DFT results

Formula; Space group; Case; Method; Result
Zr8C3N4; No. 12; neutral nitrogen interstitial (N_i), 30 atoms/cell; r2SCAN+SOC; DOS near EF (about ±0.4 eV) 0.272 states/eV per atom
intermetallic Pt2Au19Cu14; No. 148; long dopant–dopant distance; r2SCAN+SOC; DOS near EF (about ±0.4 eV) 0.309 states/eV per atom
MgSc6In; P4/mmm; Ta substituting for Sc (next to 2 In, 2 Mg and 8 Sc), 1 in 24; HSEsol; DOS near EF (about ±0.4 eV) 0.973 states/eV per atom
HfRh6Sn; P4/mmm; Bi substituting for Sn, 1 in 4; HSEsol; DOS near EF (about ±0.4 eV) 0.446 states/eV per atom
intermetallic Mg2Au; No. 62; neutral gold antisite on the magnesium site (AuMg) (site 1 of 2), 24 atoms/cell; PBEsol; DOS near EF (about ±0.4 eV) 0.319 states/eV per atom
Be12Mo; I4/mmm; -; PBEsol; DOS near EF (about ±0.4 eV) 0.162 states/eV per atom
WC-type MoN; P-6m2; Sb substituting for Mo, 25% Sb; LDA; DOS near EF (about ±0.4 eV) 0.448 states/eV per atom
Ti3ZnCN; No. 164; neutral carbon vacancy (VC), 48 atoms/cell; PBEsol; DOS near EF (about ±0.4 eV) 0.524 states/eV per atom
ordered Ta0.5Nb0.5N; No. 150; neutral tantalum antisite on the niobium site (TaNb) (6-fold site), 36 atoms/cell; r2SCAN; DOS near EF (about ±0.4 eV) 0.113 states/eV per atom
intermetallic BaCa4Mg; No. 123; tin-on-magnesium substitution (SnMg), 1/4 substitution; r2SCAN; DOS near EF (about ±0.4 eV) 1.040 states/eV per atom
intermetallic MoCuAl4; No. 139; neutral copper vacancy (VCu), 24 atoms/cell; AM05; DOS near EF (about ±0.4 eV) 0.183 states/eV per atom
CaPt4Ge2 (calcium platinum germanide); No. 136; -; HISS; DOS near EF (about ±0.4 eV) 0.317 states/eV per atom
intermetallic Sr2Rh3Sn; No. 166; neutral tin antisite on the rhodium site (SnRh), 24 atoms/cell; SG4; DOS near EF (about ±0.4 eV) 0.591 states/eV per atom
intermetallic MgSc2Sn2; No. 127; -; HSE06; DOS near EF (about ±0.4 eV) 0.345 states/eV per atom
ordered Sc2Se0.5Te2.5; No. 12; antimony-on-selenium substitution (SbSe), 1/4 substitution; HSE06; DOS near EF (about ±0.4 eV) 0.170 states/eV per atom
intermetallic Fe2Ni5; No. 166; gold-on-nickel substitution (AuNi) (next to 12 Ni), with 5% gold; r2SCAN; "DOS near EF (about ±0.4 eV) 0.974 states/eV per atom; spin polarization near the Fermi level -70.83 %; net spin magnetic moment per cell 36.29 Bohr magnetons; largest single-site spin moment (m_max) 2.928 Bohr magnetons"
intermetallic Pd4In3; No. 148; tin-on-indium substitution (SnIn), 1/12 substitution; HSEsol; DOS near EF (about ±0.4 eV) 0.263 states/eV per atom
TaPt2SSe5; P3m1; As substituting for S, 1 in 4; LDA; DOS near EF (about ±0.4 eV) 0.300 states/eV per atom
intermetallic TiCuAl5; No. 160; neutral interstitial oxygen (O_i), 28 atoms/cell; optB88-vdW; DOS near EF (about ±0.4 eV) 0.545 states/eV per atom
intermetallic MgHf12Al3; No. 123; -; rev-vdW-DF2; DOS near EF (about ±0.4 eV) 0.817 states/eV per atom
CaMnRhP2; I-4m2; neutral O interstitial, 25-atom cell; N12; DOS near EF (about ±0.4 eV) 0.471 states/eV per atom
intermetallic CaTi3Bi4; No. 69; tantalum-on-titanium substitution (TaTi) (site 2 of 2), 1/12 substitution; mBEEF; DOS near EF (about ±0.4 eV) 0.444 states/eV per atom
ScZrCoGe2; C2/m; Ti substituting for Sc, 25% Ti; v2-sregTM; DOS near EF (about ±0.4 eV) 0.621 states/eV per atom
tungsten monoboride; No. 15; fluorine-on-boron substitution (FB), 1/14 substitution; r2SCAN+SOC; DOS near EF (about ±0.4 eV) 0.369 states/eV per atom